When Cs2AgSbCl6 double perovskite (space group Fm-3m) is calculated with PBE, the formation enthalpy is -1.33 eV/atom.